| Compound | Symmetry | System | Functional | Result |
|---|---|---|---|---|
| BeSiTi | P6_3/mmc | - | PBEsol with the coupling to phonons | electronic specific heat coefficient γ 1.97 mJ/(mol K²) |
| B2Ir5MgZn2 | P4/mbm | - | r2SCAN | net spin moment 0.00 μB/atom |
| O2SY2 | P6_3/mmc | temperature: 300 | Boltzmann equation in r2SCAN | mean phonon thermal conductivity at 300 K calculated with the r2SCAN functional 13.0 W/m·K; lowest principal lattice thermal conductivity at 300 K from the phonon Boltzmann equation with r2SCAN force constants 8.72 W/m·K; ratio of maximum to minimum directional lattice thermal conductivity at 300 K from the Boltzmann transport equation with the r2SCAN functional 1.73; r2SCAN Boltzmann-equation mean phonon linewidth relative to frequency at 300 K 1.1 %; off-diagonal share of the lattice thermal conductivity at 300 K from r2SCAN Boltzmann transport 2 % |
| BeLi6N4Ti | I-4 | temperature: 300 | Boltzmann equation in PET-MAD, on a structure that the potential relaxed and DFT didn't | MLIP-BTE average phonon linewidth normalized by frequency at 300 K 10.6 % |
| CaH2Pt | P4/mmm | - | PBEsol | cell volume per atom 11.7 Å^3/atom |
| CaTaN2 | P63/mmc | - | r2SCAN, from the optical spectrum | ħω_p (Drude) 5.17 eV |
| O3RaSi | Cmc2_1 | - | r2SCAN | cell volume per atom 17.0 Å^3/atom |
| Ca3SbH(BH4)2 | P21 | - | r2SCAN | mass density 2.27 g/cm^3; formation energy ΔE_cp relative to the most competing phases 25 meV per atom; cohesive energy per atom 3.37 eV atom⁻¹ |